[r2SCAN+rVV10] α-cristobalite SiO2(101), θ(F) = 4.9 nm⁻², ligand transfer F* + Sn(CH3)4 → CH3* + SnF(CH3)3, which hands CH3 to a top Si atom (originally bonded to 3 O and 1 F), cell area 1.63 nm²: length of the newly formed C-Si bond in the product = 1.83 Å